Formula & Symmetry & Case & Method & Remark & Formation energy [eV] \\
\hline
Hf3PtSe8 & P-3m1 & neutral Se vacancy (site 4 of 4), 36-atom cell, from the pure elements & BEEF-vdW & doubtful: it includes the strain energy of another functional's geometry & 3.48 \\
orthorhombic Sc$_{5}$Ni$_{2}$Sn & Fmmm, No. 69 & neutral vacant scandium site (3-fold site), 32-atom simulation cell, with respect to the elemental phases & PET-OMat-S (machine-learned potential) & - & 2.06 \\